Calculated properties

Formula; Space group; Case; Method; Remark; Result
trigonal AgHf2N3; P-3m1; lattice parameters set to NaHf2N3 values; LDA; -; hole effective mass mh* harmonically averaged over directions 0.875 m0
Co3Pd; Pmmn; -; LDA; -; net magnetization 1.3 Bohr magnetons per atom
tetragonal MnPt3Ni4; P4/mmm; (001) in-plane biaxial strain of +1%; HSE06; not the ground state; net magnetization 1.1 Bohr magnetons per atom
Pt2Al; Pnma; -2.4% biaxial strain in the (010) plane; r²SCAN; -; "largest Al–ligand distance in the first coordination shell 2.928 Å; out-of-plane strain normal to (010) 2.674 %"